Crystal; System; Method; Remark; Electronic energy of the second transition state relative to the separated reactants (Si-N breaks) [kJ/mol]
Si–N bond-breaking reaction between HF and SiF₃-NHSiH₃ (silicon nitride in the cluster approximation) under aqueous conditions; no additional explicit H2O molecules, 1 mol/L etchant, associative route; ωB97M-V/SMD//B3LYP-D4; "this method missed its lab check; no saddle was found, so a constrained structure stands in for it"; -46.0